First-principles data

the Rh_3 cluster on fluorinated α-Al₂O₃(0001) (15.3 bridging F/nm²) (lowest-energy geometry found, no chemical reaction with the support) was studied in rev-vdW-DF2 (remark: the same calculation in r2SCAN+rVV10 missed its lab check), where its energy gain per atom on clustering of isolated adatoms (positive if clustering is favorable) equals 2.31 eV, its single-atom removal energy, referenced to an isolated adatom on the surface equals 3.51 eV, its formation energy per atom relative to the bulk metal equals 3.68 eV and its cluster binding energy per atom with respect to atoms in vacuum (> 0 if bound) equals 2.43 eV.
Within rev-vdW-DF2, supported Co_4 cluster on bare β-phase Si₃N₄(0001) (lowest-energy geometry found, no chemical reaction with the support) (remark: the same calculation in r2SCAN+rVV10 missed its lab check; the surface is metastable, as it has a lower form) is found to have an energy gain per atom on clustering of isolated adatoms (positive if clustering is favorable) of 0.08 eV, a single-atom removal energy, referenced to an isolated adatom on the surface of -0.08 eV, a formation energy per atom relative to the bulk metal of 0.56 eV, a cluster binding energy per atom with respect to atoms in vacuum (> 0 if bound) of 4.61 eV and an energy required to break up into separate 2- and 2-atom clusters on the surface of 0.26 eV.
Within PBEsol, Rh5 cluster on Cu(100) (lowest-energy geometry found, no chemical reaction with the support) (remark: the same calculation in r2SCAN+rVV10 missed its lab check) is found to have an energy gain per atom on clustering of isolated adatoms (positive if clustering is favorable) of 0.69 eV, a formation energy per atom relative to the bulk metal of 1.12 eV, a cluster binding energy per atom with respect to atoms in vacuum (> 0 if bound) of 5.56 eV and an energy required to break up into separate 3- and 2-atom clusters on the surface of 1.24 eV.
Within r2SCAN+rVV10, a supported Co_3 cluster on bare MgO(100) (lowest-energy geometry found, no chemical reaction with the support) (remark: this method missed its lab check) is found to have an energy gain per atom on clustering of isolated adatoms (positive if clustering is favorable) of 0.76 eV, a single-atom removal energy, referenced to an isolated adatom on the surface of 1.37 eV and a cluster binding energy per atom with respect to atoms in vacuum (> 0 if bound) of 2.36 eV.
Within PBEsol, Rh_2 on TiN(111) with the next N plane completely substituted by F (putative ground state, reactive adsorption included) (remark: the same calculation in r2SCAN+rVV10 missed its lab check; it reacts with the surface, and a lower structure may well be missing; an idealized termination) is found to have an energy gain per atom on clustering of isolated adatoms (positive if clustering is favorable) of 1.10 eV, a formation energy per atom relative to the bulk metal of 2.54 eV and a cluster binding energy per atom with respect to atoms in vacuum (> 0 if bound) of 4.14 eV.
a 4-atom Ru cluster on α-cristobalite SiO2(101) with 4.9 NH2 per nm² (lowest form found, unreacted with the surface) was studied in HSE06+D3(BJ)//r2SCAN+rVV10 (remark: the same calculation in r2SCAN+rVV10 missed its lab check; may include a change of the surface itself; an atom lies within the surface; includes the cost of raising sunken adatoms to the surface; the program warned about an electronic state; the surface is metastable, as it has a lower form; the flat form isn't level), where its energy gain per atom on clustering of isolated adatoms (positive if clustering is favorable) equals 1.08 eV.
Within r2SCAN+rVV10, Au2 cluster on Co(0001) (lowest-energy geometry found, no chemical reaction with the support) (remark: this method missed its lab check) is found to have an energy gain per atom on clustering of isolated adatoms (positive if clustering is favorable) of 0.05 eV, a single-atom removal energy, referenced to an isolated adatom on the surface of 0.09 eV, a formation energy per atom relative to the bulk metal of 0.17 eV and a cluster binding energy per atom with respect to atoms in vacuum (> 0 if bound) of 3.65 eV.
Within RPBE, a 2-atom Pd cluster on bare WC(0001), ending in W (lowest form found, unreacted with the surface) (remark: the same calculation in r2SCAN+rVV10 missed its lab check) is found to have an energy gain per atom on clustering of isolated adatoms (positive if clustering is favorable) of 0.00 eV, a single-atom removal energy, referenced to an isolated adatom on the surface of 0.00 eV and a cluster binding energy per atom with respect to atoms in vacuum (> 0 if bound) of 3.79 eV.